Computed values

In7N3As3Sb (#44)
functional: r²SCAN
mean atomic volume: 22.9 Å³/atom

HfSeTe (#12)
functional: rVV10
average DOS within approximately ±0.2 eV of the Fermi level: 0.121 states/eV per atom